monoclinic ZrNiGe [#11] | r2SCAN | Zr 4d contribution to N(EF) in states per eV per Zr atom: 0.42 | Ni 3d contribution to N(EF) in states per eV per Ni atom: 0.30 | Ge 4s contribution to N(EF) in states per eV per Ge atom: 0.006 | Ge 4p contribution to N(EF) in states per eV per Ge atom: 0.094
tetragonal LaNi2SnGe [#129] | r2SCAN | Ge 4p contribution to N(EF) in states per eV per Ge atom: 0.52
Zr3Ir2Cu [Cmmm] | r2SCAN | Zr 4d contribution to N(EF) in states per eV per Zr atom: 0.66 | Ir 5d contribution to N(EF) in states per eV per Ir atom: 0.53 | Cu 3d contribution to N(EF) in states per eV per Cu atom: 0.12
hexagonal Zr9W4B [#194] | r2SCAN | Zr 4d contribution to N(EF) in states per eV per Zr atom: 0.65 | W 5d contribution to N(EF) in states per eV per W atom: 0.53 | B 2p contribution to N(EF) in states per eV per B atom: 0.43
AuZn3 [P63/mmc] | r2SCAN | Au 5d contribution to N(EF) in states per eV per Au atom: 0.036 | Zn 3d contribution to N(EF) in states per eV per Zn atom: 0.004
tetragonal HfVPt6 [#123] | r2SCAN | Hf 5d contribution to N(EF) in states per eV per Hf atom: 0.11 | V 3d contribution to N(EF) in states per eV per V atom: 0.92 | Pt 5d contribution to N(EF) in states per eV per Pt atom: 0.42
Na3Hg2IrO6 [C2/m] | r2SCAN | Hg 5d contribution to N(EF) in states per eV per Hg atom: 0.005 | Ir 5d contribution to N(EF) in states per eV per Ir atom: 0.25 | O 2p contribution to N(EF) in states per eV per O atom: 0.035
hexagonal ZnMn3N2 [#194] | r2SCAN | Zn 3d contribution to N(EF) in states per eV per Zn atom: 0.008 | Mn 3d contribution to N(EF) in states per eV per Mn atom: 0.39 | N 2p contribution to N(EF) in states per eV per N atom: 0.15
hexagonal BaPd3In2 [#191] | r2SCAN | Ba 5d contribution to N(EF) in states per eV per Ba atom: 0.20 | Pd 4d contribution to N(EF) in states per eV per Pd atom: 0.15 | In 5s contribution to N(EF) in states per eV per In atom: 0.052 | In 5p contribution to N(EF) in states per eV per In atom: 0.31
triclinic Y6AuBr10 [#2] | r2SCAN+rVV10 | Y 4d contribution to N(EF) in states per eV per Y atom: 0.76 | Au 5d contribution to N(EF) in states per eV per Au atom: 0.31 | Br 4p contribution to N(EF) in states per eV per Br atom: 0.030
triclinic ZnGa3Al [#2] | r2SCAN | Zn 3d contribution to N(EF) in states per eV per Zn atom: 0.012 | Ga 4s contribution to N(EF) in states per eV per Ga atom: 0.097 | Ga 4p contribution to N(EF) in states per eV per Ga atom: 0.26 | Al 3p contribution to N(EF) in states per eV per Al atom: 0.19
Ag2Zn3Ga2 [C2/m] | r2SCAN | Ag 4d contribution to N(EF) in states per eV per Ag atom: 0.060 | Zn 3d contribution to N(EF) in states per eV per Zn atom: 0.007 | Ga 4s contribution to N(EF) in states per eV per Ga atom: 0.096 | Ga 4p contribution to N(EF) in states per eV per Ga atom: 0.37
YMg5Ag6 [P2/m] | r2SCAN | Y 4d contribution to N(EF) in states per eV per Y atom: 1.21 | Ag 4d contribution to N(EF) in states per eV per Ag atom: 0.036
orthorhombic LaRuIn4 [#51] | r2SCAN | La 5d contribution to N(EF) in states per eV per La atom: 0.41 | La 4f contribution to N(EF) in states per eV per La atom: 0.083 | Ru 4d contribution to N(EF) in states per eV per Ru atom: 0.63 | In 5s contribution to N(EF) in states per eV per In atom: 0.025 | In 5p contribution to N(EF) in states per eV per In atom: 0.25
orthorhombic Zr11Ni4Zn9 [#65] | r2SCAN | Zr 4d contribution to N(EF) in states per eV per Zr atom: 0.88 | Ni 3d contribution to N(EF) in states per eV per Ni atom: 0.37 | Zn 3d contribution to N(EF) in states per eV per Zn atom: 0.014
hexagonal Hf3Ir2Sn3 [#189] | r2SCAN | Hf 5d contribution to N(EF) in states per eV per Hf atom: 0.62 | Ir 5d contribution to N(EF) in states per eV per Ir atom: 0.47 | Sn 5s contribution to N(EF) in states per eV per Sn atom: 0.051 | Sn 5p contribution to N(EF) in states per eV per Sn atom: 0.23
orthorhombic ErRhGa [#62] | r2SCAN | Er 5d contribution to N(EF) in states per eV per Er atom: 0.56 | Rh 4d contribution to N(EF) in states per eV per Rh atom: 0.40 | Ga 4s contribution to N(EF) in states per eV per Ga atom: 0.039 | Ga 4p contribution to N(EF) in states per eV per Ga atom: 0.49
tetragonal MoPd2Cu [#123] | r2SCAN | Mo 4d contribution to N(EF) in states per eV per Mo atom: 0.95 | Pd 4d contribution to N(EF) in states per eV per Pd atom: 0.30 | Cu 3d contribution to N(EF) in states per eV per Cu atom: 0.15
tetragonal Zr4NbZn5 [#123] | r2SCAN | Zr 4d contribution to N(EF) in states per eV per Zr atom: 0.41 | Nb 4d contribution to N(EF) in states per eV per Nb atom: 0.61 | Zn 3d contribution to N(EF) in states per eV per Zn atom: 0.005
tetragonal Hf5RuRh4 [#123] | r2SCAN | Hf 5d contribution to N(EF) in states per eV per Hf atom: 0.66 | Ru 4d contribution to N(EF) in states per eV per Ru atom: 0.32 | Rh 4d contribution to N(EF) in states per eV per Rh atom: 0.74
TiTaNi6 [P-6m2] | r2SCAN | Ti 3d contribution to N(EF) in states per eV per Ti atom: 0.49 | Ta 5d contribution to N(EF) in states per eV per Ta atom: 0.46 | Ni 3d contribution to N(EF) in states per eV per Ni atom: 0.32
FeAgZn6 [P4/mmm] | r2SCAN | Fe 3d contribution to N(EF) in states per eV per Fe atom: 0.93 | Ag 4d contribution to N(EF) in states per eV per Ag atom: 0.053 | Zn 3d contribution to N(EF) in states per eV per Zn atom: 0.008
La2GaSn2 [C2/m] | r2SCAN | La 5d contribution to N(EF) in states per eV per La atom: 0.24 | La 4f contribution to N(EF) in states per eV per La atom: 0.033 | Ga 4s contribution to N(EF) in states per eV per Ga atom: 0.009 | Ga 4p contribution to N(EF) in states per eV per Ga atom: 0.052 | Sn 5s contribution to N(EF) in states per eV per Sn atom: 0.006 | Sn 5p contribution to N(EF) in states per eV per Sn atom: 0.10
monoclinic Zr2Co2Ge [#15] | r2SCAN | Zr 4d contribution to N(EF) in states per eV per Zr atom: 0.94 | Co 3d contribution to N(EF) in states per eV per Co atom: 0.67 | Ge 4s contribution to N(EF) in states per eV per Ge atom: 0.026 | Ge 4p contribution to N(EF) in states per eV per Ge atom: 0.27
tetragonal BaNi2SbAs [#107] | r2SCAN | Ba 5d contribution to N(EF) in states per eV per Ba atom: 0.53 | Ni 3d contribution to N(EF) in states per eV per Ni atom: 0.78 | Sb 5s contribution to N(EF) in states per eV per Sb atom: 0.035 | Sb 5p contribution to N(EF) in states per eV per Sb atom: 0.54 | As 4s contribution to N(EF) in states per eV per As atom: 0.024 | As 4p contribution to N(EF) in states per eV per As atom: 0.54
orthorhombic Pd6In5Ga [#65] | r2SCAN | Pd 4d contribution to N(EF) in states per eV per Pd atom: 0.18 | In 5s contribution to N(EF) in states per eV per In atom: 0.070 | In 5p contribution to N(EF) in states per eV per In atom: 0.26 | Ga 4s contribution to N(EF) in states per eV per Ga atom: 0.095 | Ga 4p contribution to N(EF) in states per eV per Ga atom: 0.26
tetragonal V5MoSb2 [#115] | r2SCAN | V 3d contribution to N(EF) in states per eV per V atom: 0.66 | Mo 4d contribution to N(EF) in states per eV per Mo atom: 0.34 | Sb 5s contribution to N(EF) in states per eV per Sb atom: 0.005 | Sb 5p contribution to N(EF) in states per eV per Sb atom: 0.038
ScNiSn3 [Cmmm] | r2SCAN | Sc 3d contribution to N(EF) in states per eV per Sc atom: 0.74 | Ni 3d contribution to N(EF) in states per eV per Ni atom: 0.26 | Sn 5s contribution to N(EF) in states per eV per Sn atom: 0.023 | Sn 5p contribution to N(EF) in states per eV per Sn atom: 0.15
orthorhombic CrCo2Ir [#40] | r2SCAN | Cr 3d contribution to N(EF) in states per eV per Cr atom: 0.59 | Co 3d contribution to N(EF) in states per eV per Co atom: 0.63 | Ir 5d contribution to N(EF) in states per eV per Ir atom: 0.35
Ni2PdTe6 [P-31m] | r2SCAN+rVV10 | Ni 3d contribution to N(EF) in states per eV per Ni atom: 0.51 | Pd 4d contribution to N(EF) in states per eV per Pd atom: 0.28 | Te 5s contribution to N(EF) in states per eV per Te atom: 0.028 | Te 5p contribution to N(EF) in states per eV per Te atom: 0.42
cubic TiMnCoRh [#216] | r2SCAN | Ti 3d contribution to N(EF) in states per eV per Ti atom: 0.52 | Mn 3d contribution to N(EF) in states per eV per Mn atom: 0.17 | Co 3d contribution to N(EF) in states per eV per Co atom: 0.16 | Rh 4d contribution to N(EF) in states per eV per Rh atom: 0.19
monoclinic Ir2Ge5 [#15] | r2SCAN | Ir 5d contribution to N(EF) in states per eV per Ir atom: 0.27 | Ge 4s contribution to N(EF) in states per eV per Ge atom: 0.038 | Ge 4p contribution to N(EF) in states per eV per Ge atom: 0.27